Task: estimate the HSE06 result for WS₂ (2H, freestanding monolayer, 4% biaxial tension) with Ta in place of one W atom (remark: not checked against measurements).
Answer: formation energy of the neutral defect, referenced to bcc Ta and bcc W -1.16 eV

Task: estimate the HSE06 result for Te_Se–V_Se complex with both defects in the same Se plane of free-standing monolayer 2H-WSe₂ (remark: not checked against measurements).
Answer: E_f^0 referenced to solid tellurium and solid selenium 3.72 eV

Task: estimate the rev-vdW-DF2 result for Si on Se's site in free-standing monolayer 1T-HfSe2 (remark: not checked against measurements).
Answer: formation energy when neutral (from diamond-structure Si and solid Se) 4.10 eV

Q: What does r²SCAN+rVV10 give for an adatom of Ni on the S face on free-standing monolayer MoSSe (Janus 2H) (remark: not checked against measurements)?
A: The formation energy of the neutral defect relative to bulk fcc Ni is 1.50 eV.